Computed values

We ran HSE06 on substitutional Pb on the Sn site in SnGe₂Si₂ in P1̄ (site fraction 1/6) and found that its calculated largest gap near EF is 0.656 eV and its calculated highest occupied to lowest unoccupied eigenvalue gap is 0.656 eV.
When a freestanding sheet of InSbGeTe₄ is calculated with HSE06, the calculated largest gap near EF is 0.776 eV and the calculated highest occupied to lowest unoccupied eigenvalue gap is 0.776 eV.